Computed values

According to LAK, Mn2SiMoC4 (P3m1) (remark: doubtful: it includes the strain energy of another functional's geometry) has a ΔHf of 0.31 eV/atom.
According to GGA-PBEsol, the Ti-Co-Ga compound TiCo4Ga (F-43m) has a ΔHf of -0.25 eV/atom.